First-principles data

Si vacancy with added 3 H near the interface of nitrided SiO2 on 4H-SiC(11-20), distance 2.2 Å from interface 1 into 4H-SiC; HSE06 (remark: one site in one model); net spin magnetic moment in charge state -1 0.00 Bohr magnetons